| compound | symmetry | theory | magnetic moment per atom [Bohr magnetons per atom] |
|---|---|---|---|
| Zr6NiTe2 | P-62m | DFT-r2SCAN | 0.00 |
| lithium uranate | C2/m, monoclinic | DFT-r2SCAN | 0.00 |
| vanadium iron hydride V₃Fe₃H | P4/mmm, tetragonal | DFT-r2SCAN | 0.83 |
| lanthanum iron aluminum oxide La₂FeAlO₆ | R3̄, rhombohedral | r2SCAN+U | 0.00 |